r2SCAN meta-GGA gives trigonal NaSr2Ta3O9 [P-3c1, #165] a least plasma energy over polarisations of 3.85 eV, a ratio of the second-greatest to the greatest of the three principal plasma energies of 1, a share of sunlight that a flat surface absorbs of 38 %, a transmittance of daylight through a film 10 nm thick of 97 %, a plasmonic quality −ε1/ε2 at 633 nm of 3.10 and a reflectance at 633 nm of 73 %.

DFT (PBEsol) predicts that tetragonal Ti4ON4 [I4/m, #87] (wavelength: 555, thickness: 200) has a least plasma energy over polarisations of 3.46 eV, a ratio of the second-greatest to the greatest of the three principal plasma energies of 0.55, a reflectance at 555 nm of 24 %, a plasmonic quality −ε1/ε2 at 555 nm of 0.00, a lightness L* of 57 and a redness a* of 2.

r2SCAN meta-GGA predicts that Bi2GaO5 [C2/c] has a least plasma energy over polarisations of 0.45 eV, a ratio of the second-greatest to the greatest of the three principal plasma energies of 0.43, a share of sunlight that a flat surface absorbs of 82 %, a transmittance of daylight through a film 10 nm thick of 86 %, a plasmonic quality −ε1/ε2 at 633 nm of 0.00 and a reflectance at 633 nm of 13 %.

r2SCAN+rVV10 predicts that NbIn4S2 [P-3m1] (wavelength: 633, thickness: 10) has a least plasma energy over polarisations of 1.78 eV, a ratio of the second-greatest to the greatest of the three principal plasma energies of 1, a reflectance at 633 nm of 79 %, a plasmonic quality −ε1/ε2 at 633 nm of 1.47, a lightness L* of 89 and a redness a* of 1.

r2SCAN+rVV10 gives orthorhombic MgZr2N3 [Immm, #71] a least plasma energy over polarisations of 4.26 eV, a ratio of the second-greatest to the greatest of the three principal plasma energies of 0.88, a share of sunlight that a flat surface absorbs of 49 %, a transmittance of daylight through a film 10 nm thick of 73 %, a plasmonic quality −ε1/ε2 at 1064 nm of 6.17 and a reflectance at 1064 nm of 87 %.

r2SCAN meta-GGA predicts that trigonal Pt3Ga2Al4 [P-3m1, #164] has a least plasma energy over polarisations of 7.61 eV, a ratio of the second-greatest to the greatest of the three principal plasma energies of 1, a share of sunlight that a flat surface absorbs of 19 %, a transmittance of daylight through a film 10 nm thick of 53 %, a plasmonic quality −ε1/ε2 at 532 nm of 2.93 and a reflectance at 532 nm of 82 %.

r2SCAN meta-GGA predicts that trigonal BaSr2Hf6N9 [P-31m, #162] has a least plasma energy over polarisations of 4.46 eV, a ratio of the second-greatest to the greatest of the three principal plasma energies of 1, a share of sunlight that a flat surface absorbs of 49 %, a transmittance of daylight through a film 10 nm thick of 89 %, a plasmonic quality −ε1/ε2 at 633 nm of 0.00 and a reflectance at 633 nm of 17 %.

r2SCAN+rVV10 predicts that orthorhombic Y2MnTe7 [Cmcm, #63] (wavelength: 633, thickness: 10) has a least plasma energy over polarisations of 0.03 eV, a ratio of the second-greatest to the greatest of the three principal plasma energies of 1, a width of the clear window above the lowest plasmon of 0.00 eV, a reflectance at 633 nm of 57 %, a plasmonic quality −ε1/ε2 at 633 nm of 0.03 and a lightness L* of 63.